AMSET without the carriers' screening of phonons (r2SCAN's bands fitted to HSE06's, with spin-orbit coupling) run on PbSnO3 [R-3] finished: μh (AMSET, 900 K) = 1 cm²/Vs, p-type PF_max (AMSET, 900 K) = 7.0 μW/(cm K²), Seebeck coefficient calculated with AMSET at 900 K and a hole concentration of 10¹⁹ cm⁻³ = 580 uV/K, figure of merit zT at 900 K and optimal hole doping, using an assumed value of κl = 0.52, AMSET hole mobility along the second-best axis at 900 K = 2 cm²/Vs, inverse hole lifetime due to polar phonons in the impurity-free crystal at 900 K = 718.4 per ps